With LDA+U, we obtain for TlCoCl$_{3}$ in P6$_{3}$/mmc, no. 194 (-2.4% biaxial (10-10) strain at constant perpendicular cell length) a total magnetic moment per atom of 0.60 μ_B/atom.
Calculations on HgCd4Se2Te3 in R3m with hybrid DFT (HSE06) yield a theoretical smallest direct gap of 0.734 eV and a directional harmonic mean hole mass ⟨1/m$_{h}$*⟩⁻¹ of 0.199 mₑ.
Calculations on PdV in Pm-3m, no. 221 with hybrid DFT (HSE06) yield a total magnetic moment per atom of 1.48 μ_B/atom.
With SG4, we obtain for SnTeSe in Pmn2$_{1}$, no. 31 a theoretical E$_{gap}$ of 0.00 eV.